Calculated properties

1. amorphous InGaZnO4 of low density (4.75 g/cm³), O atom (bonded to 3 In; 3.14 Å from the defect) at an O vacancy (charge 0; the missing O was bonded to 2 In and 1 Zn; nearest metals In at 1.8 Å, Zn at 2.2 Å, In at 2.5 Å, Ga at 3.3 Å and In at 3.6 Å): LAK on r2SCAN geometries (remark: such values missed their lab check; a learned potential made the glass; includes a lasting rearrangement of the glass) quadrupole coupling C_Q of ¹⁷O 5.07 MHz
2. zinc monoxide (P6$_{3}$mc), wurtzite structure, in shear on (11-20) along [0001], other stresses relaxed: DFT (r2SCAN) (remark: past the first instability in r2SCAN) true shear stress (at 28% shear strain) 10.0 GPa, true shear stress (at 29.4% shear strain) 10.2 GPa, true shear stress (at 31.5% shear strain) 9.92 GPa, true shear stress (at 35% shear strain) 2.26 GPa
3. Ba-doped polar orthorhombic HfO$_{2}$ (Pca2₁) with Ba on 9.38% of cation sites and charge-compensating vacancies on 4.69% of O sites, stress-free, one quasi-random Hf29Ba3O61 cell, lowest unconstrained path found for polarization reversal in 32 formula units: DFT-LDA (remark: not checked against measurements; a more distorted form of the stress-free polar phase is lower) switching barrier 4.3 meV per formula unit
4. Si-terminated MoSi$_{2}$(10$\bar{1}$1) slab (hexagonal bulk structure) with CH$_{3}$CCH adsorbed: detailed balance with unit sticking on rev-vdW-DF2 (remark: this method missed its lab check on binding energies) log10 of the desorption rate constant in s⁻¹ (200 °C) -9.0, log10 of the desorption rate constant in s⁻¹ (300 °C) -4.3, log10 of the desorption rate constant in s⁻¹ (400 °C) -1.0
5. amorphous 1:2:1 indium-gallium-zinc oxide, O atom (bonded to 2 In and 1 Ga; 2.94 Å from the defect) at interstitial H (charge +1; as a hydroxyl; nearest metals In at 2.5 Å, Ga at 2.5 Å, In at 2.6 Å, Ga at 3.0 Å and Ga at 3.0 Å): DFT (r2SCAN) (remark: such values missed their lab check; a learned potential made the glass; includes a lasting rearrangement of the glass) quadrupole coupling C_Q of ¹⁷O 4.58 MHz, field-gradient asymmetry η 0.66
6. a single Cu adatom on Ru(0001) with Ag in a quarter of its top layer: RPBE (remark: not checked against measurements; the added element's arrangement is assumed) hopping diffusion barrier in the easiest direction 0.425 eV
7. orthorhombic (Pca2_1) Hf$_{0.5}$Zr$_{0.5}$O$_{2}$(111) ferroelectric capacitor with Ru(0001) electrodes at zero bias, 6 cation planes thick, ordered alloy, hcp Ru strained to fit the film, abrupt single-domain model, polarization counted from cubic fluorite, polarized from bottom to top, with one O vacancy just under cation plane 3 from the bottom (by its place in the cubic fluorite), on a site that is threefold in the bulk, one per 45 Å², neutral cell: r2SCAN+rVV10 (remark: not checked against measurements) number of electrons that the defect gives the bottom electrode's own atoms (Bader) 0.40, number of electrons that the defect gives the top electrode's own atoms (Bader) 0.21
8. the aqueous cleavage of the Si-N bond of Si(NH2)2F-NHSiH3 (a cluster model of silicon nitride) by F⁻, 4 further explicit waters, etchant at 1 mol/L, an alternative to the lowest path found, associative path: ωB97M-V/C-PCM//B3LYP-D4 (remark: this method missed its lab check; ωB97M-V's Si-N barriers are far below those from measured etch rates) Gibbs energy barrier at 25 °C (largest rise from the reactants or any minimum reached first) 72.6 kJ/mol
9. O vacancy near the o-Hf$_{0.5}$Zr$_{0.5}$O$_{2}$(100)/a-SiO$_{2}$ interface, 3.0 Å into the orthorhombic Hf0.5Zr0.5O2 from interface 2, at a site bonded to 2 Hf + 1 Zr: DFT (r2SCAN) (remark: one site in one model; shallow levels aren't counted) stable charge with the Fermi level at the VBM of orthorhombic Hf0.5Zr0.5O2 2 e, stable charge with the Fermi level at the CBM of orthorhombic Hf0.5Zr0.5O2 0.00 e
10. Si–Si bond cleavage in the silicon cluster model SiH$_{3}$-SiH$_{3}$ by H$_{3}$PO$_{4}$ in water, 3 further explicit waters, etchant at 1 mol/L, direct path with no adduct: ωB97M-V/C-PCM//B3LYP-D4 (remark: this method missed its lab check; the change with temperature is unreliable) log10 of the Eyring rate per bond in s⁻¹ (80 °C, 1 mol/L of etchant) -8.8, log10 of the Eyring rate per bond in s⁻¹ (160 °C, 1 mol/L of etchant) -6.4
11. amorphous 4:1:1 indium-gallium-zinc oxide, O atom (bonded to 3 In and 1 Zn; 2.82 Å from the defect) at interstitial H (charge -1; as a hydroxyl; nearest metals In at 2.4 Å, Zn at 2.5 Å, In at 2.5 Å, In at 2.8 Å and In at 2.9 Å): DFT (r2SCAN) (remark: not checked against measurements; a learned potential made the glass; metals trap two of the electrons, and in HSE06 such forms are almost never as stable as charge +1; includes a lasting rearrangement of the glass; without the cell's charged background, about 0.2 eV higher per unit of positive charge; with the core hole its sign may differ) initial-state O 1s binding-energy shift (relative to its element's mean in the defect-free film) -0.03 eV, initial-state O 1s binding-energy shift (relative to the same atom without the defect) -0.38 eV
12. rock-salt TaC (Fm-3m), Mn on Ta's site: DFT (r2SCAN) (remark: not checked against measurements) relaxation volume -1.0 Å³, local moment on the solute 3.7 μB, change in the total moment from the defect 3.9 μB, slope of the formation energy with tensile biaxial strain in the (001) plane 33 meV/%, slope of the formation energy with tensile strain under uniaxial stress along [100] 14 meV/%
13. HfCl$_{4}$ adsorbed on the hydroxylated (0001) surface of α-Al$_{2}$O$_{3}$, with 15.3 bridging OH groups per nm², coverage 0.73 per nm², intact: r2SCAN+rVV10 net Bader charge on the adsorbate -0.15 e, vacuum level shift on adsorption 2.00 eV
14. gas-phase dissociation 1,3-C4F6⁺ → CF2CFCFCF⁺ (rearranged) + F, parent molecule: hexafluoro-1,3-butadiene: ωB97M-V//ωB97X-D3(BJ) (remark: not checked against measurements) dissociation energy at 0 K 3.58 eV
15. Al$_{7}$BN$_{8}$ (Cm), Y$_{Al}$ defect, an ordered alloy, on the 4b site with 4 N neighbours at a mean 1.90 Å: r2SCAN with HSE06 band edges (remark: the carriers may be the host's own; a charge may not be stable; a further charge may be stable) lowest stable charge -2 e
16. cobalt–iodine neutral-atom pair in isolation, lowest electronic state found, the interaction energy over the bare nuclei's repulsion: scalar-relativistic r2SCAN (remark: not checked against measurements) screening function (0.3 Å apart) 0.129, screening function (0.35 Å apart) 0.101, screening function (0.4 Å apart) 0.0810, screening function (0.45 Å apart) 0.0653, screening function (0.5 Å apart) 0.0517, screening function (0.6 Å apart) 0.0333
17. dried a-SiO$_{2}$ with strained, exposed Si atoms and 1.4 free OH groups per nm², F atom (bonded to Si of the surface) of reacted XeF2 (split into FXe (on O) and F (on Si)), coverage 0.69 per nm²: r2SCAN ΔSCF on r2SCAN+rVV10 geometries (remark: its lab check passed, but had no case like this; one small patch, and a learned potential made the glass; the surface is metastable, as it has a lower form; other products may be lower) core-level F 1s binding energy (from the vacuum level of the adsorbate-free surface, calibrated to one measured line) 692.79 eV
18. gas-phase reaction Al(C2H5)2Cp → Al(C2H5)(CH2)Cp + CH3: RPBE//PBE0-D3(BJ) (remark: not checked against measurements) reaction enthalpy at 298 K 306.6 kJ/mol
19. Ti/1H-MoS$_{2}$ monolayer with one upper-face S monovacancy (one Ti atom, no substrate): rev-vdW-DF2 on r2SCAN+rVV10 geometries (remark: not checked against measurements; the top is a crossing of two electronic states; assumes that the spin changes freely) barrier to pass through the sheet from where it lands (from above) 4.77 eV, barrier to pass through the sheet from where it lands (from below) 2.36 eV
20. (Zn, Ta) co-doped layered hexagonal GaN with 8.33% Zn and 4.17% Ta on the cation sites, layers held flat, stress-free, one quasi-random Ga42Zn4Ta2N48 cell: r2SCAN+rVV10 (remark: not checked against measurements) energy relative to the wurtzite phase 415.2 meV per formula unit
21. bare zinc-blende ZnS(110), recoil ejection of S from the surface, kick along the outward normal to the S atom, which has 3 S-Zn bonds to the surface and lies 0.01 Å below the highest atom, 1.22 nm² cell at 0 K: DFT (r2SCAN) mean length of its S-Zn bonds to the surface (before the kick) 2.27 Å, Bader charge of the kicked S (before the kick) -0.88 e, mean Bader charge of the Zn bonded to it (before the kick) 0.91 e
22. Al-substituted m-phase HfO$_{2}$ (P21/c) with an Al cation fraction of 12.5% and a compensating O-vacancy fraction of 3.12%, clamped to the polar phase's (001) plane at -2% biaxial strain, in its own lowest orientation, one quasi-random Hf28Al4O62 cell: DFT (r2SCAN) (remark: not checked against measurements) shortest edge of the pseudocubic cell 4.883 Å, middle edge of the pseudocubic cell 5.172 Å, longest edge of the pseudocubic cell 5.269 Å
23. oxygen vacancy (V_O) in the vicinity of the Al$_{2}$O$_{3}$/GaN(0001) interface, 3.8 Å into the amorphous Al2O3 from interface 2, the N face, (000-1), of GaN against Al2O3, at a site bonded to 4 Al: hybrid DFT (HSE06) (remark: one site in one model; one charge is only metastable; the glass itself may hold the carrier; not converged with the cell's size; a lower structure may be missing; this method missed its lab check) transition level above valence band of amorphous Al2O3 (+2/0) 4.41 eV, transition level below conduction band of amorphous Al2O3 (+2/0) 1.02 eV
24. amorphous 2:1:1 indium-gallium-zinc oxide, O atom (bonded to 2 In and 1 Ga; 2.47 Å from the defect) at an O vacancy (charge 0; the missing O was bonded to 1 In and 2 Ga; nearest metals Ga at 1.6 Å, Ga at 1.6 Å, In at 2.1 Å, Zn at 3.2 Å and In at 3.2 Å): DFT (r2SCAN) (remark: such values missed their lab check; a learned potential made the glass) quadrupole coupling C_Q of ¹⁷O 5.20 MHz, field-gradient asymmetry η 0.67
25. CO$_{2}$ on bare beta-Ga$_{2}$O$_{3}$(010), coverage 0.73 per nm², intact: r2SCAN+rVV10 (remark: the surface is metastable, as it has a lower form) deformation energy of the surface 1.63 eV, deformation energy of the adsorbate 2.90 eV, interaction energy of the deformed adsorbate and surface -6.23 eV, nonlocal dispersion term of the adsorption energy -0.22 eV, zero-point energy change on adsorption 0.08 eV, highest harmonic wavenumber of the adsorbate 1603 cm-1
26. Cl2 adsorbed on bare MgO(100), coverage 0.71 per nm², intact: r2SCAN+rVV10 shortest bond from adsorbate Cl to surface O 2.23 Å, largest change in Cl-Cl bond length on adsorption 0.150 Å
27. monoclinic arsenic(III) selenide, Ru$_{As}$ defect, on the 4e site with 3 Se neighbours at a mean 2.42 Å: DD-RSH-CAM (remark: this charge state isn't settled) distance from the Ru atom to its nearest neighbour, Se (charge +1) 2.31 Å, displacement of the Ru atom from the lattice site (charge +1) 0.33 Å, distance from the Ru atom to its nearest neighbour, Se (charge 0) 2.34 Å, displacement of the Ru atom from the lattice site (charge 0) 0.33 Å, distance from the Ru atom to its nearest neighbour, Se (charge -1) 2.39 Å, displacement of the Ru atom from the lattice site (charge -1) 0.45 Å
28. reaction 3 Ir(acac)3(g) + 5 SiH3N(CH3)2(g) → Ir3Si5(s) + 9 CH3CHCH2(g) + 9 CH2CO(g) + 1/4 C2H4(g) + 9/2 CO2(g) + 5 HCN(g) + 15 H2(g), acac: acetylacetonate: rev-vdW-DF2 (remark: this method missed its lab check, putting depositions too far uphill) electronic reaction energy 20.05 eV, reaction free energy with each gas at 1 bar (200 °C) -8.77 eV, reaction free energy with each gas at 1 bar (300 °C) -13.94 eV, reaction free energy with each gas at 1 bar (400 °C) -19.10 eV
29. SiFN(CH$_{3}$)$_{2}$* → N(CH$_{3}$)$_{2}$* + SiF* on Si-terminated tetragonal WSi$_{2}$(112): rev-vdW-DF2 (remark: not checked against measurements; the surface itself rearranges) reaction energy (each species adsorbed separately) 0.04 eV
30. Si$_{2}$N$_{2}$O/Si(001) interface, Si dangling bond (backed by three Si, a centre of the Pb family) near the interface, 0.8 Å into the Si from interface 1, total charge +1, reaction: among the atoms of Si-H + H in a bond of the channel, a step that breaks Si-H and forms Si-Si and H-H: r2SCAN + transition-state theory with a kT/h prefactor (remark: one path at one site in one model; a more direct path may be much lower; the same calculation in HSE06 missed its lab check) log10 of the zero-point-corrected forward rate per second (at 125 °C) -1.2, log10 of the zero-point-corrected forward rate per second (at 400 °C) 4.8, log10 of the zero-point-corrected reverse rate per second (at 125 °C) 6.9, log10 of the zero-point-corrected reverse rate per second (at 400 °C) 9.6
31. 4H-carborundum, Cl$_{C}$-O$_{i}$, 4H polytype, charge 0, spin 1/2, on the quasi-cubic site of C, about Cs symmetry, nucleus: O with 3 Si at 1.68 to 1.99 Å, part of the defect, 3.91 Å from the atom with the most spin: hybrid DFT (HSE06) principal ¹⁷O hyperfine value (smallest in size) -2.05 MHz, principal ¹⁷O hyperfine value (middle in size) -2.29 MHz, principal ¹⁷O hyperfine value (largest in size) -2.68 MHz, core-polarization part of the isotropic ¹⁷O hyperfine coupling 0.05 MHz
32. CoF on the mixed cobalt/silicon-terminated CoSi (100) surface: optB88-vdW//rev-vdW-DF2 (remark: the same calculation in rev-vdW-DF2 missed its lab check) formation energy (against Co(s), HF(g) and H2(g)) -0.13 eV